K2SnO3 [Pnma] by G0W0 from r2SCAN -> calculated excess of the least direct gap over the band gap by G0W0, before the exciton 0.00 eV
Mg(CH5N3)6(BH4)2 [R-3] by G0W0 from r2SCAN -> calculated excess of the least direct gap over the band gap by G0W0, before the exciton 0.13 eV
K4Hf5O12 [P-3m1] by G0W0 from r2SCAN -> calculated excess of the least direct gap over the band gap by G0W0, before the exciton 0.00 eV
Rb2CdO2 [Pbcn] by G0W0 from r2SCAN -> calculated excess of the least direct gap over the band gap by G0W0, before the exciton 0.05 eV
YAlSiO5 [Pbam] by G0W0 from r2SCAN -> calculated excess of the least direct gap over the band gap by G0W0, before the exciton 0.02 eV
HfSiO4 [I4_1/amd] by G0W0 from r2SCAN -> calculated excess of the least direct gap over the band gap by G0W0, before the exciton 0.39 eV
zinc-blende AlAs [F-43m] by G0W0 from r2SCAN -> calculated excess of the least direct gap over the band gap by G0W0, before the exciton 0.81 eV
SrZnO2 [Pnma] by G0W0 from r2SCAN -> calculated excess of the least direct gap over the band gap by G0W0, before the exciton 0.00 eV
MgZnSnO4 [P4_122] by G0W0 from r2SCAN -> calculated excess of the least direct gap over the band gap by G0W0, before the exciton 0.17 eV
MgIn2S4 [Fd-3m] by G0W0 from r2SCAN -> calculated excess of the least direct gap over the band gap by G0W0, before the exciton 0.00 eV
ordered Mg0.8Zn0.2O [I4/m] by G0W0 from r2SCAN -> calculated excess of the least direct gap over the band gap by G0W0, before the exciton 0.66 eV
brownmillerite Sr2In2O5 by G0W0 from r2SCAN -> calculated excess of the least direct gap over the band gap by G0W0, before the exciton 0.00 eV
zinc-blende SiC by G0W0 from r2SCAN -> calculated excess of the least direct gap over the band gap by G0W0, before the exciton 3.45 eV